Simulation summary

Crystal	Space group	System	Functional	Remark	Result
tungsten(VI) oxide (WO$_{3}$)	No. 184	temperature: 300	HSE06 hybrid DFT	-	lattice thermal conductivity in its best direction at 300 K by the Boltzmann equation in HSE06 11.65 W/(m K); mean lattice thermal conductivity with one isotope of each element at 300 K by the Boltzmann equation in HSE06 6.30 W/(m K); share of the heat-carrying phonons' scattering that is by four-phonon collisions at 300 K by the Boltzmann equation in HSE06 6.4 %; free path beyond which half of the heat is carried at 300 K by the Boltzmann equation in HSE06 17.8 nm; lattice thermal conductivity along a at 300 K by the Boltzmann equation in HSE06 3.42 W/(m K); lattice thermal conductivity along b at 300 K by the Boltzmann equation in HSE06 3.42 W/(m K)
MgBeS$_{2}$	No. 33	temperature: 300	HSE06 hybrid DFT	-	lattice thermal conductivity in its best direction at 300 K by the Boltzmann equation in HSE06 21.02 W/(m K); mean lattice thermal conductivity with one isotope of each element at 300 K by the Boltzmann equation in HSE06 19.75 W/(m K); share of the heat-carrying phonons' scattering that is by four-phonon collisions at 300 K by the Boltzmann equation in HSE06 6.0 %; free path beyond which half of the heat is carried at 300 K by the Boltzmann equation in HSE06 123.3 nm; lattice thermal conductivity along a at 300 K by the Boltzmann equation in HSE06 18.31 W/(m K); lattice thermal conductivity along b at 300 K by the Boltzmann equation in HSE06 21.02 W/(m K)
Al2Si2O7	P-1	temperature: 300	HSE06 hybrid DFT	-	lattice thermal conductivity in its best direction at 300 K by the Boltzmann equation in HSE06 27.24 W/(m K); mean lattice thermal conductivity with one isotope of each element at 300 K by the Boltzmann equation in HSE06 24.99 W/(m K); share of the heat-carrying phonons' scattering that is by four-phonon collisions at 300 K by the Boltzmann equation in HSE06 7.6 %; free path beyond which half of the heat is carried at 300 K by the Boltzmann equation in HSE06 116.7 nm; lattice thermal conductivity along a at 300 K by the Boltzmann equation in HSE06 26.35 W/(m K); lattice thermal conductivity along b at 300 K by the Boltzmann equation in HSE06 22.65 W/(m K)
K$_{2}$NaTlZn$_{6}$O$_{8}$	No. 4	temperature: 300	HSE06 hybrid DFT	-	lattice thermal conductivity in its best direction at 300 K by the Boltzmann equation in HSE06 1.38 W/(m K); mean lattice thermal conductivity with one isotope of each element at 300 K by the Boltzmann equation in HSE06 1.08 W/(m K); share of the heat-carrying phonons' scattering that is by four-phonon collisions at 300 K by the Boltzmann equation in HSE06 12.9 %; free path beyond which half of the heat is carried at 300 K by the Boltzmann equation in HSE06 6.7 nm; lattice thermal conductivity along a at 300 K by the Boltzmann equation in HSE06 0.86 W/(m K); lattice thermal conductivity along b at 300 K by the Boltzmann equation in HSE06 1.02 W/(m K)
MgZn$_{2}$O$_{3}$	No. 36	temperature: 300	HSE06 hybrid DFT	-	lattice thermal conductivity in its best direction at 300 K by the Boltzmann equation in HSE06 33.03 W/(m K); mean lattice thermal conductivity with one isotope of each element at 300 K by the Boltzmann equation in HSE06 31.38 W/(m K); share of the heat-carrying phonons' scattering that is by four-phonon collisions at 300 K by the Boltzmann equation in HSE06 5.6 %; free path beyond which half of the heat is carried at 300 K by the Boltzmann equation in HSE06 171.1 nm; lattice thermal conductivity along a at 300 K by the Boltzmann equation in HSE06 27.46 W/(m K); lattice thermal conductivity along b at 300 K by the Boltzmann equation in HSE06 28.29 W/(m K)
Al$_{2}$GeO$_{5}$	No. 15	temperature: 300	HSE06 hybrid DFT	-	lattice thermal conductivity in its best direction at 300 K by the Boltzmann equation in HSE06 17.41 W/(m K); mean lattice thermal conductivity with one isotope of each element at 300 K by the Boltzmann equation in HSE06 16.00 W/(m K); share of the heat-carrying phonons' scattering that is by four-phonon collisions at 300 K by the Boltzmann equation in HSE06 2.7 %; free path beyond which half of the heat is carried at 300 K by the Boltzmann equation in HSE06 51.1 nm; lattice thermal conductivity along a at 300 K by the Boltzmann equation in HSE06 15.43 W/(m K); lattice thermal conductivity along b at 300 K by the Boltzmann equation in HSE06 15.01 W/(m K)
AlCr(BO$_{3}$)$_{2}$	No. 148	temperature: 300	HSE06 hybrid DFT	without scattering by spins	lattice thermal conductivity in its best direction at 300 K by the Boltzmann equation in HSE06 41.87 W/(m K); mean lattice thermal conductivity with one isotope of each element at 300 K by the Boltzmann equation in HSE06 40.58 W/(m K); lattice thermal conductivity along a at 300 K by the Boltzmann equation in HSE06 41.87 W/(m K); lattice thermal conductivity along b at 300 K by the Boltzmann equation in HSE06 41.87 W/(m K); lattice thermal conductivity along c at 300 K by the Boltzmann equation in HSE06 35.87 W/(m K)
Ba$_{4}$Ca$_{2}$LaAgHf$_{8}$O$_{24}$	No. 6	temperature: 300	HSE06 hybrid DFT	-	lattice thermal conductivity in its best direction at 300 K by the Boltzmann equation in HSE06 1.94 W/(m K); mean lattice thermal conductivity with one isotope of each element at 300 K by the Boltzmann equation in HSE06 1.75 W/(m K); share of the heat-carrying phonons' scattering that is by four-phonon collisions at 300 K by the Boltzmann equation in HSE06 16.9 %; free path beyond which half of the heat is carried at 300 K by the Boltzmann equation in HSE06 4.3 nm; lattice thermal conductivity along a at 300 K by the Boltzmann equation in HSE06 1.79 W/(m K); lattice thermal conductivity along b at 300 K by the Boltzmann equation in HSE06 1.53 W/(m K)